{"formula": "hydroxylated w-ZnO(0001) with a bridging OH coverage of 5.6 nm⁻²", "case": "surface Zn atom (bonded to 4 O; 1.4 Å below the surface's top heavy atom; one of 6 alike)", "xc": "r2SCAN+rVV10", "remark": "the slab has an unscreened polarization field", "shortest Zn-O bond distance [Å]": 1.94, "longest Zn–O bond length [Å]": 2.09}
{"formula": "α-cristobalite SiO2(101) with 4.9 Q³ silanols/nm²", "case": "Cl atom (in Cl3Hf; bonded to Hf; accepting an H bond from O; one of 3 alike) of the adsorbed product of the step O-H* + HfCl4 → O-HfCl3* + HCl, coverage 0.61 per nm²", "xc": "PBEsol ΔSCF on r2SCAN+rVV10 geometries", "remark": "its lab check passed, but had no case like this; the product may have lower forms", "Cl 2p3/2 XPS peak position on a binding-energy scale zeroed at the adsorbate-free surface's vacuum level and calibrated with one measured line [eV]": 204.85}
{"formula": "WCl6/β-Si3N4(0001) adsorption system with site densities of 6.0 per nm² for NH2 and 6.0 per nm² for NH", "case": "coverage 0.67 per nm², intact", "xc": "r2SCAN+rVV10", "remark": "the gap nearly closes, so it's sensitive to the cell and method", "closest nonbonded contact between adsorbate Cl and surface H [Å]": 2.75, "maximum change in W–Cl bond length upon adsorption [Å]": 0.038}
{"formula": "WSi2", "case": "step along [1-11] on the (110) surface, C11b structure, unreconstructed, one layer high, from the vicinal (3 2 -1) surface with terraces 9.8 Å wide, second lowest-energy edge termination in PBEsol at midway chemical potentials, whose least coordinated atom is Si with 5 neighbours, with 1 more Si atom per period than the crystal and its terraces would have", "xc": "LDA on rescaled PBEsol geometries", "remark": "such dipoles came out smaller than the few measured ones", "step-induced dipole moment μ per edge repeat (μ > 0 lowers the work function) [D]": -0.453}
{"formula": "polar orthorhombic ZrO2 containing Ce on 6.25% of the cation sites in a planar arrangement, adjacent cation planes normal to the b axis being filled in turn", "case": "stress-free, Zr30Ce2O64 cell, single domain, axis 1 the long one and 3 along the polarization as counted from fluorite", "xc": "HSE06", "remark": "not checked against measurements", "piezoelectric charge coefficient (d33) [pm/V]": -2.1, "piezoelectric charge coefficient (d31) [pm/V]": -4.3, "piezoelectric charge coefficient (d32) [pm/V]": -2.5, "piezoelectric charge coefficient (d15) [pm/V]": -3.9, "piezoelectric charge coefficient (d24) [pm/V]": 7.5, "d33,f with in-plane substrate clamping, along c [pm/V]": -4.02}
{"formula": "chlorinated monoclinic HfO2(-111), with 2.3 terminal Cl and 6.9 bridging Cl per nm²", "case": "surface Hf atom (bonded to 4 O and 3 Cl; 2.1 Å below the surface's top heavy atom; one of 3 alike)", "xc": "HSE06 ΔSCF on r2SCAN+rVV10 geometries", "remark": "its lab check passed, but had no case like this; less sure for a transition metal in a compound", "XPS chemical shift of Hf 4f7/2 from the substrate component [eV]": 0.15}
{"formula": "4H-silicon carbide", "sg": "#186", "case": "point defect Rh_i, net spin 2 μB at charge +1 and 1 μB at charge 0, in a metastable form at charge 0", "xc": "HSE06", "remark": "the spin is unsure; such values missed their lab check", "reorganisation energy λ for q = +1, starting at the q = 0 equilibrium geometry [eV]": 0.83, "reorganisation energy λ for q = 0, starting at the q = +1 equilibrium geometry [eV]": 1.24}
{"formula": "reaction Ru(dmpd)* + O* → Ru(CH3C(CH2)CC(CH2)CH3)* + OH* on Ru(10-11)", "case": "dmpd: 2,4-dimethylpentadienyl", "xc": "harmonic transition-state theory on rev-vdW-DF2", "remark": "this method missed its lab check on barriers", "log₁₀(k_1/s⁻¹), forward step, per site with θ = 1 for each adsorbed reactant, T = 200 °C": -2.3, "log₁₀(k_1/s⁻¹), forward step, per site with θ = 1 for each adsorbed reactant, T = 300 °C": 0.5, "log₁₀(k_1/s⁻¹), forward step, per site with θ = 1 for each adsorbed reactant, T = 400 °C": 2.5, "300 °C reverse rate constant per site at unit coverages, log10(k/s⁻¹)": 2.8}
{"formula": "the aqueous equilibrium [Sc(H2O)7]³⁺ + C3H2O4²⁻ ⇌ [Sc(C3H2O4)(H2O)4]⁺ + 3 H2O", "case": "ligand, in any protonation state: malonate", "xc": "r2SCAN-D4/SMD//B3LYP-D4 with 12 explicit outer waters", "remark": "the same calculation in ωB97M-V/SMD missed its lab check; the method's mean absolute error on like measurements is 1.9 log units", "log₁₀ K_bind (25 °C)": 13.3}
{"formula": "dissociation of adsorbed SiH3 into adsorbed SiH2 and H on Mo(111)", "xc": "harmonic transition-state theory on optB88-vdW//rev-vdW-DF2", "remark": "the same calculation in rev-vdW-DF2 missed its lab check on barriers", "base-10 logarithm of the forward reaction rate constant in s⁻¹ at 200 °C": 10.6, "base-10 logarithm of the forward reaction rate constant in s⁻¹ at 300 °C": 11.0, "base-10 logarithm of the forward reaction rate constant in s⁻¹ at 400 °C": 11.4, "300 °C reverse rate constant per site at unit coverages, log10(k/s⁻¹)": 8.3}
{"formula": "surface obtained by adsorbing 12.0 HCl per nm² on bare a-InGaZnO4", "case": "1.16 nm² cell", "xc": "r2SCAN+rVV10", "remark": "a rebuilt layer, which a real surface needn't reach; from a provisional projection; one patch of a glass that a learned potential made", "mean Cl-In ICOHP for added Cl bonded to 1 In [eV]": -5.43, "ICOBI-derived mean bond order of Cl–In bonds formed by added Cl having 1 In in the first coordination shell": 0.78}
{"formula": "one added water molecule (whole or as two hydroxyls) in amorphous In-Ga oxide (In:Ga = 1:2)", "case": "at a site beside a void where it rests at charge 0 as two hydroxyls, with O bonded to Ga at 1.85 Å, Ga at 1.87 Å, and O bonded to In at 2.18 Å, In at 2.22 Å, Ga at 2.25 Å, Fermi level at the conduction band minimum, against water vapour", "xc": "DD-PBE0", "remark": "a learned potential made the glass; not checked against measurements, and a related check on crystals missed; without dispersion; one site in one model", "formation energy in charge state 0 [eV]": -0.18}
{"formula": "Cr single atom on free-standing 1L h-BN with a 5-7-7-5 Stone-Wales defect", "case": "where it lands from above, in a periodic sheet of 72 atoms", "xc": "HSE06+rVV10 on r2SCAN+rVV10 geometries", "remark": "the atom heals the defect", "E_HOMO − E_vac (atom side) [eV]": -4.06, "LUMO energy relative to the vacuum level on the atom's side [eV]": -2.14}
{"formula": "SiN:H (amorphous, H content 20 at.%, model Si44N62H26)", "case": "reaction Si-H + H2 → Si-H + H2 of one molecule with one Si-H bond, at one 1.49 Å bond picked for a low transition state, with the attacked Si bonded to 1 H and 3 N, and the leaving H to 1 Si", "xc": "transition-state theory on r2SCAN+rVV10", "remark": "not checked against measurements; the glass is a bond-switching model; other bonds change too; may be several orders of magnitude too high; no tunnelling or back reaction", "common logarithm of the rate constant in s⁻¹ at T = 25 °C, given a molecule neighboring the bond": -23.4, "log10 of the reaction rate per bond in s⁻¹ at 25 °C, in equilibrium with the gas at 1 bar": -29.2}
{"formula": "a-Al2O3 with an OH site density of 7.2 sites/nm²", "case": "reaction [C6H4N3]* + MoCl5 → Cl* + [C6H4N3]MoCl4 at a full inhibitor layer of benzotriazole (bound by benzotriazole + OH* → C6H4N3* + H2O; 3.6 per nm²), less one molecule per cell,, 1.11 nm² cell", "xc": "HSE06-D3(BJ)//r2SCAN+rVV10", "remark": "not checked against measurements; from a constrained structure, not a true saddle; one patch of a glass that a learned potential made; the slab has a lower form; the true top may be higher", "energy of the transition state with respect to the separated reactants [eV]": -0.07, "transition-state energy relative to the adsorbed state [eV]": 1.47}
{"formula": "atomic F adsorbed on Mo/Si-terminated tetragonal MoSi2(110)", "xc": "optB88-vdW//rev-vdW-DF2", "remark": "the same calculation in rev-vdW-DF2 missed its lab check on binding energies", "free energy of adsorption with harmonic vibrational contributions at 200 °C and 10 Pa [eV]": -3.94, "free energy of adsorption with harmonic vibrational contributions at 300 °C and 10 Pa [eV]": -3.74, "free energy of adsorption with harmonic vibrational contributions at 400 °C and 10 Pa [eV]": -3.53}